First-principles data

Calculations on GaSb (F-43m) with C on 6.25% of the Sb sites (1.1×10²¹ cm⁻³) (periodic array of neutral dopants, at the undoped r2SCAN+rVV10 lattice, no spin-orbit coupling) with LAK on r2SCAN geometries (remark: not checked against measurements) yield a L-valley energy relative to the conduction band minimum in the undoped host of 0.132 eV, a change in L-valley energy upon doping, measured from the conduction band edge of 0.377 eV, a Δ-valley energy at 0.81 Γ–X relative to the CBM (undoped) of 0.467 eV and an energy shift upon doping of the conduction valley at 0.81 of the Γ–X distance, measured from the band edge of 0.446 eV.